Calculated properties

PET-OMat-S (machine-learned potential) predicts that Al3Hf3IrSi2 (space group P-62m, #189) has a bulk modulus B_0 of 143 GPa.

Measurements on LiNbO3 (R3c) find a bulk modulus of 114.9 GPa (trigonal, single crystal, 293 K, Hill average of single-crystal constants, adiabatic, resonance). DFT (PBEsol) predicts that ferroelectric LiNbO3 (space group R3c) has a bulk modulus B_0 of 116 GPa.

DFT (PBEsol) predicts that As2BaO8Se (space group C2/m, #12) has a bulk modulus B_0 of 53 GPa.

SevenNet-l3i5 (machine-learned potential) predicts that GaLuOY6 (space group F-43m, #216) has a bulk modulus B_0 of 43 GPa.

DFT (PBEsol) gives Ta4Ga2N (space group Pbam) a bulk modulus B_0 of 212 GPa.

PET-MAD-S 1.6 (machine-learned potential) gives AlCa2Zn3 (space group P6_3/mmc, #194) a bulk modulus B_0 of 51 GPa.

PET-OMat-S (machine-learned potential) gives SrPtIn (space group P213) a bulk modulus B_0 of 47 GPa.

DFT (PBEsol) gives BiBrCa4Te2 (space group I4/mmm, #139) a bulk modulus B_0 of 36 GPa.